Task: estimate the optB88-vdW//rev-vdW-DF2 result for the reaction Mo(PhEt)2* + O* → Mo(cyclo[C(CHCH3)CHCHCHCHCH])(PhEt)* + OH* on Mo(321) (PhEt: ethylbenzene) (remark: this method puts whole depositions too far uphill; close to its periodic image, so may depend on the cell's size).
Answer: reaction energy E_rxn, non-interacting separate adsorbates 0.10 eV

Task: estimate the optB88-vdW//r2SCAN+rVV10 result for the reaction Ru(tmm)(CO)3 → Ru(tmm)(CO)2* + CO (Ru(tmm)(CO)3 = tricarbonyl(trimethylenemethane)ruthenium) on SiO2 (amorphous, 4.1 surface F per nm²) (lateral cell area: 1.45 nm²) (remark: not checked against measurements; one patch of a glass that a learned potential made; the slab has a lower form).
Answer: final-state energy with products adsorbed, relative to reactants at infinite separation 0.98 eV, reaction energy from the separated reactants to the separated products 1.18 eV and reaction energy for desorption of the gaseous product 0.20 eV

Q: What does rev-vdW-DF2 give for the dissociation of an adsorbed C6 chain into CCCC* and C2* on the Si-terminated NiSi2(111) surface (chain-C6: a chain of bare carbon atoms) (remark: not checked against measurements; the surface itself rearranges)?
A: The reaction energy E_rxn, non-interacting separate adsorbates is 1.18 eV.

Q: What does optB88-vdW//rev-vdW-DF2 give for ethylcyclopentadienyl dissociation to cyclo[C(CHCH3)CHCHCHCH] + H (all species adsorbed on Ru(0001)) (remark: not checked against measurements)?
A: The reaction energy E_rxn, non-interacting separate adsorbates is -0.57 eV.